Computed values

- PdSnSe4, neutral Se vacancy (next to 2 Pd and 1 Sn) in a sheet, 36-atom cell: HSEsol (remark: doubtful) electron affinity 5.40 eV